Simulation summary

| Compound | System | Functional | Remark | Result |
|---|---|---|---|---|
| bare (111) face of copper | reaction [C4H10N]* + HfCl4 → Cl* + [C4H10N]HfCl3 at a full inhibitor layer of butylamine (bound by BuNH2 → C4H10N* + ½ H2; 6.1 per nm²), 1.48 nm² cell, gas at 10 Pa | transition-state theory on rev-vdW-DF2//r2SCAN+rVV10 | not checked against measurements; from a constrained structure, not a true saddle; the final products' energy is unknown; with estimated vibrations | log10 of the net rate per site in s⁻¹ at 150 °C, ignoring competing reactions -31.2; log10 of the net rate per site in s⁻¹ at 250 °C, ignoring competing reactions -25.2; log10 of the net rate per site in s⁻¹ at 350 °C, ignoring competing reactions -21.1 |
| amorphous In-Ga-Zn oxide (In:Ga:Zn = 10:1:1) | O atom (of a hydroxyl; neighbours Zn at 2.08 Å (which has 4 O), In at 2.18 Å (5 O), In at 2.35 Å (6 O); H at 0.985 Å; 0.99 Å from the defect) at interstitial H (charge +1; as a hydroxyl; nearest metals In at 2.5 Å, In at 2.7 Å, Zn at 2.7 Å, In at 2.9 Å and In at 3.1 Å) | HSE06 on r2SCAN geometries | such values missed their lab check; a learned potential made the glass | ¹⁷O quadrupole coupling C_Q (eQV_zz/h) -5.22 MHz; EFG asymmetry parameter η 0.56 |
| diamond cubic silicon | substitutional gold dopant, charge +1, no free-carrier scattering, 1e20 defects/cm³ | PBEsol (partly with r2SCAN force constants) + T-matrix and Boltzmann transport | the same calculation in r2SCAN missed its lab check on dopants that give free carriers; rough, as its electronic state depends on the k-points; the force constants are rough; sensitive to a small gap between the defect's levels | κ$_L$ (300 K, boundary MFP 20 nm) 10.1 W/(m K); κ$_L$ (300 K, boundary MFP 100 nm) 16.1 W/(m K); κ$_L$ (300 K, boundary MFP 1000 nm) 19.8 W/(m K) |
| the reaction SiClF3* → SiClF2* + F* on Si-terminated tetragonal MoSi2(112) | - | r2SCAN+rVV10//rev-vdW-DF2 | the same calculation in rev-vdW-DF2 missed its lab check; only an estimate, as no saddle converged | activation energy from the adsorbed reactant 0.87 eV; transition-state energy relative to the gas-phase reactant 0.56 eV |
| the aqueous equilibrium [Pb(H2O)6]²⁺ + H3SiO4⁻ ⇌ [Pb(H3SiO4)(H2O)3]⁺ + 3 H2O | ligand, in any protonation state: silicate | PBE0-D3(BJ)/SMD//B3LYP-D4 with 12 explicit outer waters | the same calculation in ωB97M-V/SMD missed its lab check; the method's mean absolute error on like measurements is 2.2 log units | common logarithm of the equilibrium binding constant at 25 °C 4.8 |
| polar orthorhombic (space group No. 29) HfO$_2$ with Sn on 6.25% of cation sites and uncompensated V_O on 3.12% of the O sublattice | stress-free, one quasi-random Hf30Sn2O62 cell, uniform polarization reversal through the tetragonal structure | LDA | not checked against measurements; the tetragonal structure is distorted | ferroelectric switching barrier 78.7 meV per formula unit; ΔE(reversed − initial), same dopant site occupancy 59.0 meV per formula unit; spontaneous polarization P$_s$ (half the switched charge along c) 48.4 μC/cm2 |
| Ga dangling bond (backed by two As and one O) with added H near the interface of Al2O3 on Ga-terminated GaAs(001) | 0.7 Å into the GaAs from interface 1, the upper cation-terminated (001) face of GaAs against Al2O3 | HISS | one site in one model; shallow levels aren't counted; a lower structure may be missing | stable charge state for E$_F$ from E$_V$ to E$_C$ in GaAs 0.00 e |
| α-cristobalite SiO$_2$ (101) with silanol number α$_{OH}$ = 4.9 nm⁻² (single silanols) | O atom (in Cl2HHfO2; bonded to O and Hf; accepting an H bond from O) of the adsorbed product of the step O-HfCl3* + H2O2 → O-HfCl2(OOH)* + HCl (earlier: HfCl4 binds at O-H and loses Cl as HCl), coverage 0.61 per nm² | PBEsol ΔSCF on r2SCAN+rVV10 geometries | its lab check passed, but had no case like this; the product may have lower forms; less sure, as electrons probably drifted into a level that the hole pulls down | E$_B$(O 1s) (adsorbate-free surface E$_{vac}$ = 0, calibrated to one experimental line) 539.25 eV; O 1s CLS relative to the substrate component 1.31 eV |
| amorphous multicomponent oxide with In, Ga and Zn cations in a mole ratio of 2:1:1 | Zn atom (bonded to 3 O; to 4 O without the defect; 2.99 Å from the defect) at interstitial H (charge +1; as a hydroxyl; nearest metals Zn at 2.3 Å, Ga at 2.4 Å, Zn at 2.9 Å, Zn at 3.0 Å and In at 3.0 Å) | HSE06 on r2SCAN geometries | such values missed their lab check; a learned potential made the glass; the structure isn't a minimum in HSE06 | ⁶⁷Zn NQCC (C_Q) 40.8 MHz |
| the aqueous conversion of [NbO(O2)(OH)3(H2O)]²⁻ (distorted pentagonal bipyramidal, singlet, ligand bound by 2 O) to [NbO(O2)(OH)3]²⁻ (pentagonal pyramidal, singlet, ligand bound by 2 O) | balanced by liquid water; ligand, in any protonation state: peroxide | r2SCAN-D4/SMD//B3LYP-D4 with no outer waters | not checked against measurements | standard Gibbs free energy change at 25 °C -4.7 kJ mol⁻¹ |
| BHOC(CF$_3$)(CHC(CF$_3$)(O))* → BOC(CF$_3$)(CHC(CF$_3$)(O))* + H* on Rh(211) | - | r2SCAN+rVV10//rev-vdW-DF2 | the same calculation in rev-vdW-DF2 missed its lab check; the slab's lower magnetic state isn't used | activation energy from the adsorbed reactant 0.09 eV |
| gas-phase reaction HfCp(OiPr)3 → HfCp(OiPr)2 + OiPr | - | a collision-limit estimate on r2SCAN-D4//PBE0-D3(BJ) | not checked against measurements | log10 of the upper limit to the high-pressure-limit rate constant (s⁻¹) at 200 °C -29.5; log10 of the upper limit to the high-pressure-limit rate constant (s⁻¹) at 300 °C -20.8; log10 of the upper limit to the high-pressure-limit rate constant (s⁻¹) at 400 °C -14.6 |